Simulation summary

Sn4Pd [C2/m], Pt substituting for Pd, 1 of 6 replaced / DFT-PBEsol / density of states within about 0.4 eV of the Fermi level 0.449 states/eV per atom
BiIr2O6 [P-31m] / DFT-r2SCAN (remark: not the ground state) / density of states within about 0.4 eV of the Fermi level 0.468 states/eV per atom / spin polarisation near the Fermi level -42.26 % / largest spin moment on one atom 0.591 μB
MgK2GeSe4(1 0 0) surface [I-42m], 11.9 Å thick film / WC / electron affinity 3.50 eV
AgHfGe2(1 0 0) surface [P4/nmm], 5.8 Å thick film / DFT-PBEsol / surface energy 1.67 J/m2
VZr2Te6 [C2/m], ultrathin sheet, 1L / PBEsol+DMFT / largest lasting moment of a d shell in the paramagnet 1.861 μB / largest instantaneous moment of a d shell 2.425 μB / mass enhancement of the quasiparticles 2.681
V2TiSi6(0 0 1) surface [C222], 6.4 Å thick film / r2SCAN+D3(BJ)-ATM / work function 4.10 eV
Zn5FeSc6 [Immm] / DFT-r2SCAN / lattice constant a 4.635 Å / lattice constant b 6.657 Å / lattice constant c 13.86 Å / density 5.067 g/cm³ / mean distance to the nearest neighbour 2.794 Å / shortest distance between two atoms 2.740 Å
Ag6NbTa2 [R-3m] / DFT-PBEsol / longitudinal speed of sound in a polycrystal 4.613 km/s / transverse speed of sound in a polycrystal 2.394 km/s / elastic Debye temperature 312.4 K
PdFeP [P4/nmm] / DFT (LDA) / density of states within about 0.2 eV of the Fermi level 0.921 states/eV per atom
Mo3TaSe4Te4 [Cm], neutral Te-on-Mo antisite defect (site 3 of 3), 24-atom supercell / DFT-PBEsol / density of states within about 0.4 eV of the Fermi level 0.246 states/eV per atom
GeS2 [I-42d], Si substituting for S, 1 in 20 / DFT (LDA) / computed widest gap near the Fermi level 1.125 eV / computed gap between filled and empty levels 1.125 eV; vs expt.: undoped GeS2 (phase not stated): band gap 3.4 eV
GaCrAg2F8(0 1 0) surface [Cmmm], 11.4 Å thick film / PBEsol+DMFT / largest lasting moment of a d shell in the paramagnet 2.943 μB / largest instantaneous moment of a d shell 3.023 μB